Simulation summary

We ran ωB97M-V//ωB97X-D3(BJ) on gaseous CH3CH2CHOH (remark: not checked against measurements) and found that its adiabatic ionization energy is 6.43 eV.
When gaseous ZnEt(nPr) (name: ethyl(propyl)zinc) is calculated with B2GP-PLYP-D3(BJ)//ωB97X-D3(BJ) (remark: not checked against measurements), the adiabatic ionization energy is 8.02 eV.
When gaseous InBr2(thf) (name: dibromo(tetrahydrofuran)indium) is calculated with ωB97M-V//ωB97X-D3(BJ) (remark: not checked against measurements), the adiabatic ionization energy is 6.58 eV.
When gaseous (CH3)3CNHC(CH2)NC(CH3)3 is calculated with ωB97M-V//ωB97X-D3(BJ) (remark: not checked against measurements), the adiabatic ionization energy (the cation is rearranged) is 5.74 eV.
When gaseous NbO (name: niobium monoxide) is calculated with ωB97M-V//ωB97X-D3(BJ), the adiabatic ionization energy is 6.98 eV.
We ran r²SCAN-D4//ωB97X-D3(BJ) on gaseous SnCl3(NEt2) (name: trichloro(diethylamido)tin) (remark: not checked against measurements; the ion is at best metastable) and found that its adiabatic ionization energy is 7.89 eV.
We ran B2GP-PLYP-D3(BJ)//ωB97X-D3(BJ) on gaseous Cu(dmap) (name: (1-dimethylamino-2-propoxo)copper) (remark: not checked against measurements) and found that its adiabatic ionization energy is 7.62 eV, its vertical electron affinity is 0.13 eV, its adiabatic electron affinity is 0.35 eV and its anion vertical detachment energy is 0.68 eV.
We ran B2GP-PLYP-D3(BJ)//ωB97X-D3(BJ) on gaseous GaCl2(NEt2) (name: dichloro(diethylamido)gallium) (remark: not checked against measurements) and found that its adiabatic ionization energy is 8.13 eV, its adiabatic electron affinity is 1.10 eV and its anion vertical detachment energy is 2.22 eV.
When gaseous ZnI2 (name: zinc diiodide) is calculated with ωB97M-V//ωB97X-D3(BJ) (remark: not checked against measurements), the adiabatic ionization energy is 9.64 eV and the adiabatic electron affinity is 1.34 eV.
We ran ωB97M-V//ωB97X-D3(BJ) on gaseous SnMe2(dmae) (name: (2-dimethylaminoethoxo)dimethyltin) (remark: not checked against measurements) and found that its adiabatic ionization energy is 4.94 eV.
When gaseous TiI2 (name: titanium diiodide) is calculated with r²SCAN-D4//ωB97X-D3(BJ) (remark: not checked against measurements), the adiabatic ionization energy is 7.63 eV.
When gaseous ZnEtBr (name: bromo(ethyl)zinc) is calculated with ωB97M-V//ωB97X-D3(BJ) (remark: not checked against measurements), the adiabatic ionization energy is 9.38 eV, the adiabatic electron affinity is 0.29 eV and the anion vertical detachment energy is 1.32 eV.
We ran ωB97M-V//ωB97X-D3(BJ) on gaseous NiHF (name: fluorohydridonickel) (remark: not checked against measurements) and found that its adiabatic ionization energy (the cation is rearranged) is 7.93 eV, its vertical electron affinity is 1.86 eV, its adiabatic electron affinity is 2.04 eV and its anion vertical detachment energy is 2.12 eV.
When gaseous GaH2Me (name: dihydrido(methyl)gallium) is calculated with B2GP-PLYP-D3(BJ)//ωB97X-D3(BJ) (remark: not checked against measurements), the adiabatic ionization energy is 9.27 eV, the adiabatic electron affinity is 0.03 eV and the anion vertical detachment energy is 0.69 eV.
When gaseous CuCp(thf) (name: (cyclopentadienyl)(tetrahydrofuran)copper) is calculated with r²SCAN-D4//ωB97X-D3(BJ) (remark: not checked against measurements; the double hybrid and the other functionals disagree), the adiabatic ionization energy is 6.25 eV.
We ran r²SCAN-D4//ωB97X-D3(BJ) on gaseous GeFI (name: fluoroiodogermylene) (remark: not checked against measurements) and found that its adiabatic ionization energy is 9.43 eV and its adiabatic electron affinity is 1.49 eV.